- GaN (P42/mnm), neutral copper in an interstitial position, 32-atom supercell, Ga-rich conditions: PBEsol+D3(BJ) (remark: doubtful: it includes the strain energy of another functional's geometry) defect formation energy 4.53 eV